At the r2SCAN+rVV10 level, Au$_3$Sn$_2$Bi$_3$ [Cmcm] shows a reflectance at 450 nm of 72 %, a reflectance at 550 nm of 72 %, a reflectance at 633 nm of 73 % and a reflectance at 650 nm of 74 %. At the r²SCAN level, AuRhSnSe$_3$ [Cmcm] shows a reflectance at 450 nm of 44 %, a reflectance at 550 nm of 43 %, a reflectance at 633 nm of 47 % and a reflectance at 650 nm of 48 %. According to r²SCAN, CaPd$_2$Ge [Pnma] has a reflectance at 450 nm of 46 %, a reflectance at 550 nm of 52 %, a reflectance at 633 nm of 48 % and a reflectance at 650 nm of 48 %. According to r²SCAN, NbVGaC [P6$_3$mc] has a reflectance at 450 nm of 53 %, a reflectance at 550 nm of 50 %, a reflectance at 633 nm of 47 % and a reflectance at 650 nm of 46 %. According to r²SCAN, V2WRu [P4/mmm] has a reflectance at 450 nm of 61 %, a reflectance at 550 nm of 60 %, a reflectance at 633 nm of 60 % and a reflectance at 650 nm of 60 %. At the r²SCAN level, YPd$_5$Al [P4/mmm] shows a reflectance at 450 nm of 53 %, a reflectance at 550 nm of 53 %, a reflectance at 633 nm of 51 % and a reflectance at 650 nm of 50 %. According to r²SCAN, MgTi$_3$Rh$_4$ [R-3m] has a reflectance at 450 nm of 51 %, a reflectance at 550 nm of 47 %, a reflectance at 633 nm of 46 % and a reflectance at 650 nm of 46 %. According to r²SCAN, Ca$_6$Ni$_2$Au [Immm] has a reflectance at 450 nm of 55 %, a reflectance at 550 nm of 55 %, a reflectance at 633 nm of 60 % and a reflectance at 650 nm of 62 %. At the r²SCAN level, Y$_2$Cu$_2$Ga$_3$ [Cmcm] shows a reflectance at 450 nm of 46 %, a reflectance at 550 nm of 47 %, a reflectance at 633 nm of 48 % and a reflectance at 650 nm of 49 %. At the r²SCAN level, Yb3InC [Pm-3m] shows a reflectance at 450 nm of 35 %, a reflectance at 550 nm of 36 %, a reflectance at 633 nm of 39 % and a reflectance at 650 nm of 38 %. At the r²SCAN level, BaIrCu2 [R-3m] shows a reflectance at 450 nm of 51 %, a reflectance at 550 nm of 48 %, a reflectance at 633 nm of 50 % and a reflectance at 650 nm of 50 %. At the r²SCAN level, BaB$_2$C$_2$ [P4/mbm] shows a reflectance at 450 nm of 20 %, a reflectance at 550 nm of 23 %, a reflectance at 633 nm of 28 % and a reflectance at 650 nm of 30 %. At the r²SCAN level, CaYRhGe2 [C2/m] shows a reflectance at 450 nm of 42 %, a reflectance at 550 nm of 46 %, a reflectance at 633 nm of 48 % and a reflectance at 650 nm of 47 %. According to r²SCAN, ScAuZn [P-62m] has a reflectance at 450 nm of 51 %, a reflectance at 550 nm of 61 %, a reflectance at 633 nm of 65 % and a reflectance at 650 nm of 63 %. At the r2SCAN+rVV10 level, TaIrTe4 [Cm] shows a reflectance at 450 nm of 40 %, a reflectance at 550 nm of 38 %, a reflectance at 633 nm of 42 % and a reflectance at 650 nm of 41 %. According to r²SCAN, NbCo2Ru [P4/mmm] has a reflectance at 450 nm of 61 %, a reflectance at 550 nm of 62 %, a reflectance at 633 nm of 61 % and a reflectance at 650 nm of 62 %. At the r²SCAN level, LaMn$_2$Al$_9$ [P6/mmm] shows a reflectance at 450 nm of 55 %, a reflectance at 550 nm of 54 %, a reflectance at 633 nm of 61 % and a reflectance at 650 nm of 60 %. According to r²SCAN, Ni$_3$Pd$_2$In$_8$ [Cmmm] has a reflectance at 450 nm of 57 %, a reflectance at 550 nm of 51 %, a reflectance at 633 nm of 49 % and a reflectance at 650 nm of 50 %. According to r²SCAN, Mg$_4$NiPd$_2$ [R-3m] has a reflectance at 450 nm of 62 %, a reflectance at 550 nm of 67 %, a reflectance at 633 nm of 66 % and a reflectance at 650 nm of 67 %. At the r²SCAN level, Ba$_4$CaTa$_3$O$_{12}$ [Im-3m] shows a reflectance at 450 nm of 12 %, a reflectance at 550 nm of 9 %, a reflectance at 633 nm of 7 % and a reflectance at 650 nm of 8 %. At the r²SCAN level, ordered BaAg$_2$Sn$_{1.5}$Ge$_{0.5}$ [P-4m2] shows a reflectance at 450 nm of 42 %, a reflectance at 550 nm of 43 %, a reflectance at 633 nm of 56 % and a reflectance at 650 nm of 59 %. At the r²SCAN level, Mg$_2$Ni$_4$C [I4$_1$/amd] shows a reflectance at 450 nm of 42 %, a reflectance at 550 nm of 54 %, a reflectance at 633 nm of 58 % and a reflectance at 650 nm of 59 %. According to r²SCAN, EuAcPd$_4$ [F-43m] has a reflectance at 450 nm of 47 %, a reflectance at 550 nm of 56 %, a reflectance at 633 nm of 58 % and a reflectance at 650 nm of 57 %. According to r²SCAN, ZrNi3P2 [C2/m] has a reflectance at 450 nm of 46 %, a reflectance at 550 nm of 49 %, a reflectance at 633 nm of 50 % and a reflectance at 650 nm of 50 %.